[vdW-DF-cx] ilmenite-type lithium metaarsenate in R-3: effective mass of electrons = 0.50 m_e
[DFT-PBEsol] GeSi3O8 in P2/m: effective mass of electrons = 0.46 m_e
[PBE+D3] LuAl3O6 in R3, +1.5% (11-20) biaxial strain: effective mass of electrons = 0.36 m_e
[DFT-PBEsol] Mg2Pb2TeSe3 in R3m: effective mass of electrons = 0.47 m_e
[TASK] cubic perovskite lead metastannate in Pm-3m: effective mass of electrons = 0.26 m_e
[DFT-PBEsol] TaNb2VO10 in Pm, at 4 gigapascals (remark: doubtful): effective mass of electrons = 2.00 m_e
[DFT-PBE] manganous oxide (MnO) in R-3m: effective mass of electrons = 0.32 m_e
[DFT (LDA)] bismuth sulphide (Bi2S3), nanosheet: effective mass of electrons = 0.26 m_e
[DFT-PBE] W2MoO9 in Cmmm, -1.5% [001] uniaxial strain (remark: doubtful): effective mass of electrons = 0.23 m_e
[DFT-PBE] Mo2SeTe3 in Imm2 (remark: doubtful): effective mass of electrons = 0.55 m_e
[DFT-PBE] ZrSi5C6 in P3m1: effective mass of electrons = 0.87 m_e
[DFT-PBE] BiAl3O6 in Cm (remark: doubtful): effective mass of electrons = 1.08 m_e
[DFT-PBE] ilmenite-type manganese metatitanate (remark: doubtful): effective mass of electrons = 2.41 m_e
[DFT-PBE] Ta2O5 in Pbam, +1.12% shear strain between [010] and [100]: effective mass of electrons = 0.71 m_e
[PBEsol+D3(BJ)] NaLiS2 in P-6m2: effective mass of electrons = 0.55 m_e
[DFT-PBE] AlPN2, nanosheet: effective mass of electrons = 0.30 m_e
[DFT-PBEsol] cubic barium metatitanate in Pm-3m: effective mass of electrons = 0.56 m_e; vs observed: BaTiO3 (P4mm): electron mass 6.5 m_e (n-type)
[DFT (LDA)] ScCu2InO4 in P-3m1: effective mass of electrons = 0.46 m_e
[non-SCC DFTB+LJ (tight binding)] hexagonal boron nitride, -1.6% [1-100] uniaxial strain: effective mass of electrons = 0.56 m_e
[PBE+SOC] rock-salt BaO in Fm-3m, at 2 GPa: effective mass of electrons = 0.51 m_e; vs observed: BaO (phase not stated) at ambient pressure: electron mass 0.59 m_e (600 K, Hall mobility)
[DFT-PBEsol] In3Li5O4 in Pm (remark: doubtful): effective mass of electrons = 0.59 m_e
[DFT-r2SCAN] Sc5In2N7 in C2/m, -2.25% biaxial strain in (001), no Poisson relaxation: effective mass of electrons = 0.41 m_e
[DFT-PBE] potassium iodide (KI) in Pm-3m, +2.4% (110) biaxial strain: effective mass of electrons = 0.30 m_e; vs observed: unstrained KI (phase not stated): electron mass 0.536 m_e (polaron mass, at 5 K or lower, cyclotron resonance)
[LAK] GaY2N3 in P3m1: effective mass of electrons = 0.32 m_e
[DFT-PBE] GeTiO4 in P-421m, on the lattice of HfTiO4: effective mass of electrons = 2.11 m_e
[DFT-PBE] Hf3TiO8 in I-42m, -1.2% [110] uniaxial strain (remark: doubtful): effective mass of electrons = 2.87 m_e
[DFT-PBEsol] BeCd3S2Se2 in P3m1: effective mass of electrons = 0.12 m_e
[DFT-PBE] TaNbO5 in Pmm2, -2% [001] uniaxial strain: effective mass of electrons = 0.58 m_e
[DFT-r2SCAN] TaSbO5 in I4mm, at 5 gigapascals: effective mass of electrons = 1.24 m_e
[DFT-PBEsol] Ge2SSe in P21/c: effective mass of electrons = 0.27 m_e
[mBJ] Hf2PtNiSn2 in R3m: effective mass of electrons = 0.78 m_e
[DFT-PBEsol] lisitsynite (KBSi2O6), -3% [001] uniaxial strain: effective mass of electrons = 0.52 m_e